DFT results

| Compound | Case | Functional | Mean Z* of Si [e] | Mean Z* of Zr [e] | Mean Z* of Hf [e] | Mean Z* of O [e] |
|---|---|---|---|---|---|---|
| Si-doped m-Hf0.25Zr0.75O2 (P21/c), 3.12 cat% Si | stress-free, one quasi-random Zr24Hf7SiO64 cell | r2SCAN+rVV10 | 3.91 | 5.26 | 5.22 | -2.60 |